First-principles data

A two-dimensional structure of ordered InTe$_{0.5}$Se$_{0.5}$ in R3m, No. 160 (1-layer) was studied in LDA, where its calculated band gap equals 1.10 eV. Within HSE06@PBE, the (11$\bar{2}$0) facet of cadmium(II) sulfide (CdS) in P6$_{3}$/mmc, No. 194 (11.5-Å-thick slab) is found to have a calculated band gap of 2.26 eV. Measurements on bulk CdS (phase not stated) find a band gap of 2.42 eV (direct, bulk).